Calculated properties

Formula	Symmetry	Case	Method	net magnetic moment μ [μB/atom]
orthorhombic Cu1 Ga1 O6 Sn2	Pmm2	-	DFT-r2SCAN	0.02
B2 HgMn	-	-	DFT-r2SCAN	0.00
tetragonal Ca3 F1 Ni1 O4	I4/mcm	-	PBE+U	0.00
Fe5Co2PtNi2	P4/mmm	at 6 GPa	LDA (VWN)	1.86